Q: What does HISS give for ordered Mg0.2Cd0.8O(110) (I4/mmm) (film 4.6 angstroms in thickness) (remark: doubtful: this k-mesh is coarse for a metal)?
A: The electron affinity is 3.55 eV.

Task: estimate the BEEF-vdW result for the (010) face of gold indium antimonide (Au3In5Sb) (Imm2) (film 13.9 angstroms in thickness).
Answer: density of states within about 0.2 eV of the Fermi level 0.438 states/eV per atom

Q: What does r2SCAN+D3(BJ) give for a sheet of tantalum tungsten rhenium sulfide (TaWReS6) (Cm) (number of layers: 1)?
A: The ionization energy is 5.87 eV.

Task: estimate the DFT (r2SCAN) result for intermetallic Hf3RhCo2Al3(10-10) (P-62m) (film 17.8 angstroms in thickness).
Answer: surface energy 2.38 J/m2

Q: What does vdW-DF3-opt2 give for the (001) surface of Pt8PdAl2 (C2/m) (17.8 Å film)?
A: The density of states within about 0.2 eV of the Fermi level is 0.808 states/eV per atom.

Task: estimate the SCAN0 result for ordered GaTe0.125Se0.625S0.25 (P3m1).
Answer: calculated widest gap near the Fermi level 2.143 eV and calculated gap between filled and empty levels 2.143 eV

Task: estimate the HISS+SOC result for a (001) film of AuIn (about 13 Å thick) (remark: doubtful).
Answer: density of states within about 0.2 eV of the Fermi level 0.313 states/eV per atom

Task: estimate the DFT (PBEsol) result for intermetallic FeCo5Ga4 (P4/mmm).
Answer: elastic constant C13 172.7 GPa, elastic constant C33 249.8 GPa, elastic constant C44 127.6 GPa, largest spin moment on one atom 2.805 μB, Poisson's ratio (Hill average) 0.320 and longitudinal speed of sound in a polycrystal 5.825 km/s